Simulation summary

With DD-RSH-CAM, we obtain for an interstitial Cr atom in wurtzite GaN (remark: a lower state may be missing; less sure for a partly filled d or f shell; this method missed its lab check) a transition level above valence band (+3/+2) of 1.58 eV, a transition level below conduction band (+3/+2) of 2.05 eV, a transition level above valence band (+2/+1) of 3.00 eV and a transition level below conduction band (+2/+1) of 0.63 eV.
Calculations on Sb on the Cd site in wurtzite CdSe in P6₃mc, no. 186 with G0W0@r²SCAN + r²SCAN+rVV10 relaxation energies (remark: spin-orbit coupling matters here, and is left out; a charge may not be stable; not converged with the cell's size; not checked against measurements) yield a transition level above valence band (+2/+1) of 0.32 eV.